First-principles data

At the HSE06 with spin-orbit coupling where it matters, at 300 K level, GaSiO₃ (space group I4₁/a, tetragonal) (carriers: electrons) shows an n-type DOS effective mass md* at the HSE06 level of 1.93 mₑ.

According to HSE06 with spin-orbit coupling where it matters, at 300 K, Ca₂SrO₃ (space group Immm, orthorhombic) has an n-type DOS effective mass md* at the HSE06 level of 1.10 mₑ.

According to HSE06 with spin-orbit coupling where it matters, at 300 K, orthorhombic zinc tin nitride (space group Pna2₁, orthorhombic) (carriers: electrons) has an n-type DOS effective mass md* at the HSE06 level of 0.12 mₑ.

According to HSE06 with spin-orbit coupling where it matters, at 300 K, Mg₄Te₃Se (space group P-4m2, tetragonal) has an n-type DOS effective mass md* at the HSE06 level of 0.22 mₑ.